DFT results

| Compound | Symmetry | Case | Method | Remark | Electrical resistivity at T = 295 K for a square cross-section interconnect line with 5 nm width [micro-ohm cm] | Electrical resistivity at T = 295 K for a square cross-section interconnect line with 10 nm width [micro-ohm cm] | Electrical resistivity at T = 295 K for a square cross-section interconnect line with 20 nm width [micro-ohm cm] |
|---|---|---|---|---|---|---|---|
| intermetallic Pd3Be | Cmcm, orthorhombic | (100) surface orientation, in-plane transport direction orthogonal to [001], no grain boundaries, purely diffuse surface scattering | r2SCAN + a Boltzmann size-effect model | not checked against measurements; its bulk resistivity comes from a calculation that missed its lab check | 33.9 | 19.4 | 12.2 |